DFT results

According to HSE06, a Cu_Au center in LaAu2Ge2 [I4/mmm, No. 139] (1 in 10) has a density of states within about 0.4 eV of the Fermi energy of 0.222 states/eV per atom.
According to PBEsol, a neutral Au_Cu center (next to 1 Au, 1 In and 6 Sn) in Au2Cu3InSn6 [R-3, No. 148] (24-atom cell) has a density of states within about 0.4 eV of the Fermi energy of 0.375 states/eV per atom.